First-principles data

Within r2SCAN meta-GGA, a dilute O solute on N's site in Ta5N6 (space group P63/mcm) (remark: with a chemical potential of -1.02 eV for the replaced atom) is found to have a solution energy relative to the elemental solute of -2.28 eV. the Mo<sub>9</sub>Se<sub>11</sub>(10-10) surface (space group P6<sub>3</sub>/m, #176) (Se termination above 2 Se) was studied in r2SCAN meta-GGA, where its surface formation energy equals 0.27 J m-2. A tellurium vacancy in Sr<sub>3</sub>Te<sub>2</sub>S (space group I4/mmm, #139) was studied in HSE06 hybrid DFT (remark: further charges may be stable), where its transition level ε(2+/+) measured from the VBM equals 1.06 eV, its transition level ε(2+/+) measured down from the CBM equals 1.45 eV, its transition level ε(+/0) measured from the VBM equals 2.05 eV and its transition level ε(+/0) measured down from the CBM equals 0.46 eV. Within HSE06 hybrid DFT, a sulfur interstitial in β-germanium disulphide (space group P2<sub>1</sub>/c, #14) (remark: further charges may be stable) is found to have a transition level ε(2+/0) measured from the VBM of 0.54 eV, a transition level ε(2+/0) measured down from the CBM of 2.93 eV, a transition level ε(0/2-) measured from the VBM of 3.45 eV and a transition level ε(0/2-) measured down from the CBM of 0.02 eV. Eu<sub>2</sub>CoS<sub>2</sub>O<sub>14</sub>Te<sub>2</sub> (space group P-1, #2) was studied in r2SCAN meta-GGA, where its theoretical E<sub>g</sub> equals 0.00 eV. Within r2SCAN meta-GGA, electron self-trapping in MoLa<sub>2</sub>O<sub>6</sub> (space group I4<sub>1</sub>/acd, #142) is found to have an E<sub>trap</sub> of 0.80 eV, a trap level below the conduction band edge of 1.71 eV, a strain energy of the distorted lattice of 0.91 eV and a hopping activation energy E<sub>a</sub> of 0.31 eV. Within r²SCAN with HSE06 band edges, an aluminum dopant on a silicon site in Ga<sub>4</sub>SiO<sub>8</sub> (space group C2/m, #12) (remark: further charges may be stable) is found to have a transition level ε(0/-) measured from the VBM of 1.24 eV and a transition level ε(0/-) measured down from the CBM of 3.35 eV. Within r²SCAN+rVV10 with HSE06 band edges, a tellurium interstitial in ordered Mg<sub>0.5</sub>Cd<sub>0.5</sub>Te (space group Pmn2<sub>1</sub>, #31) (remark: further charges may be stable) is found to have an emission linewidth at 300 K for electron capture by the +1 charge state of 0.27 eV. Within r²SCAN+rVV10 with HSE06 band edges, a fluorine dopant on a tellurium site in SnHg<sub>2</sub>Rb<sub>2</sub>Te<sub>4</sub> (space group C2/m, #12) (Wyckoff position 4i (0.49, 0, 0.25), at the chemical potential limit that most favours the defect) is found to have a formation energy at the VBM for charge state +1 of 0.89 eV and a formation energy at the VBM for charge state -1 of 1.15 eV. Within HSE06 hybrid DFT, Pb on Bi's site in Ba2Bi2O5 (space group P21/c) is found to have a transition level ε(+/-) measured from the VBM of 0.97 eV and a transition level ε(+/-) measured down from the CBM of 2.04 eV. Within HSE06 hybrid DFT, the SnCuLa<sub>3</sub>S<sub>7</sub>(11-20) surface (space group P6<sub>3</sub>, #173) (La termination above La and 2 S, from the bulk band edges) is found to have a conduction band minimum below the vacuum level of 1.49 eV. tetragonal AgCuAl2Te4(102) surface (space group I-4, #82) (outermost layer Te, subsurface AgCuAl2Te3, from the bulk band edges) was studied in HSE06 hybrid DFT, where its ionization potential equals 5.50 eV.